Computed values

## CsIF6 (R-3)
DD-RSH-CAM results
theoretical band gap: 7.85 eV

## LaBi4AgS8 (R3m), lattice parameters set to LaIn4AgS8 values
LC-ωPBE results
theoretical band gap: 5.77 eV

## AlPTe3Se (P1)
hybrid DFT (HSE06) results
theoretical band gap: 0.99 eV

## Sc2Au3In2 (R-3m), on the lattice of Sc2Rh3In2
r²SCAN+SOC results
theoretical band gap: 0.00 eV

## KBa2TlI6 (R3)
hybrid DFT (HSE06) results
theoretical band gap: 4.75 eV

## ordered Mg0.75Zn0.25O (Pmmm), (001)-plane biaxial strain: -1.2%
vdW-DF2 results
theoretical band gap: 2.89 eV

## NiPd5Ag2 (P2/m)
optB86b-vdW+SOC results
theoretical band gap: 0.00 eV

## Sc2HfInC (P4/mmm), uniaxial [110] strain of +1%
DFT-PBEsol results
theoretical band gap: 0.00 eV

## MgCd2ZnSO3 (Pm)
HSE12s results
theoretical band gap: 1.89 eV

## BaSrPtGa (R3m)
hybrid DFT (HSE06) results
theoretical band gap: 0.00 eV

## CuAlTe2 (Pm), at p = 2 GPa
HSE06+D3 results
remark: doubtful
theoretical band gap: 1.16 eV
measured: CuAlTe2 (I-42d) at ambient pressure: band gap = 2.06 eV (approximate)

## ordered LaTa0.5Nb1.5Au2 (C222), lattice parameters set to La2TaNb3Ir4 values
HSEsol+SOC results
theoretical band gap: 0.00 eV

## NiAuSn (I4/mmm)
LAK results
theoretical band gap: 0.00 eV

## ordered In0.5Ga0.5AlO3 (R-3), uniaxial [0001] strain of -0.5%
AM05 results
theoretical band gap: 3.29 eV

## K3Sc3Se2STe3 (Cm), uniaxial [100] strain of +1.6%
LDA (VWN) results
theoretical band gap: 0.74 eV

## BaSrLuAsO6 (F-43m)
r²SCAN+D3(BJ)-ATM results
theoretical band gap: 4.13 eV